DFT results

Task: estimate the r2SCAN+rVV10 result for Rb3I2Cl (P-3m1).
Answer: d_NN(Rb–Cl) 3.34 angstrom and d_NN(Rb–I) 3.62 angstrom

Task: estimate the r2SCAN+rVV10 result for CsLiPtBr6 (P312).
Answer: d_NN(Pt–Br) 2.48 angstrom, d_NN(Li–Br) 2.67 angstrom and d_NN(Cs–Br) 3.55 angstrom

Task: estimate the r²SCAN result for CsHgBe2F8 (C2/m).
Answer: d_NN(Be–F) 1.48 angstrom, d_NN(Hg–F) 2.07 angstrom and d_NN(Cs–F) 3.09 angstrom

Q: What does r²SCAN give for K2SnTe3O12 (R-3m)?
A: The d_NN(Te–O) is 1.88 angstrom, the d_NN(Sn–O) is 2.04 angstrom and the d_NN(K–O) is 2.99 angstrom.

Task: estimate the r²SCAN result for Y2RhIr (P4/mmm).
Answer: d_NN(Y–Ir) 2.96 angstrom and d_NN(Y–Rh) 2.96 angstrom

Task: estimate the r²SCAN result for Ti8MoBi2 (C2/m).
Answer: d_NN(Ti–Mo) 2.42 angstrom, closest Ti–Ti contact distance 2.69 angstrom and d_NN(Ti–Bi) 2.94 angstrom

Task: estimate the r²SCAN result for Cu3Pd13S7 (R3m).
Answer: d_NN(Pd–S) 2.26 angstrom and d_NN(Cu–S) 2.41 angstrom

Q: What does r2SCAN+rVV10 give for CsKTiS3 (C2/c)?
A: The d_NN(Ti–S) is 2.23 angstrom, the d_NN(K–S) is 3.03 angstrom and the d_NN(Cs–S) is 3.44 angstrom.